DFT results

pristine Cu(111), reaction AlMe2(OiPr) → AlMe2* + OiPr* (AlMe2(OiPr) = isopropoxodimethylaluminium), 0.88 nm² of surface per supercell; r2SCAN+rVV10; atoms-in-molecules (AIM) charge of the reacting Cu atom at the transition state 0.04 e; atoms-in-molecules (AIM) charge of the reacting Al atom at the transition state 2.09 e; atoms-in-molecules (AIM) charge of the reacting O atom at the transition state -1.16 e